Simulation summary

bare (111) face of copper, bis(2,4-dimethylpentadienyl)ruthenium adsorbed on a full inhibitor layer of aniline (bound by aniline → C6H6N* + ½ H2; 5.4 per nm²), 1.48 nm² cell; rev-vdW-DF2//r2SCAN+rVV10 (remark: not checked against measurements); energy change on adsorption of the intact molecule (negative if bound): -0.46 eV
bare Ru(0001), tricarbonyl(trimethylenemethane)ruthenium adsorbed on a full inhibitor layer of benzenethiol (bound by PhSH → C6H5S* + ½ H2; 1.9 per nm²), less one molecule per cell,, 1.57 nm² cell; optB88-vdW//r2SCAN+rVV10 (remark: not checked against measurements); energy change on adsorption of the intact molecule (negative if bound): -2.97 eV
TiN(111), with a full layer of O in the places of the next N, and H on one O in three, carrying the product of O-H* + Ru(tmm)(CO)3 → O-Ru(CO)3(tmm·H)*, H2 adsorbed, 0.93 nm² cell; RPBE//r2SCAN+rVV10 (remark: not checked against measurements; the precursor's own reaction is doubtful; the reference surface relaxed to a lower form); energy change on adsorption of the intact molecule (negative if bound): 0.03 eV
bare (110) face of tungsten, H2O adsorbed on a full inhibitor layer of pyrrole (bound by pyrrole → C4H4N* + ½ H2; 4.7 per nm²), 1.48 nm² cell; RPBE//r2SCAN+rVV10 (remark: r2SCAN+rVV10 missed its lab check on layers' densities and losses); energy change on adsorption of the intact molecule (negative if bound): -0.05 eV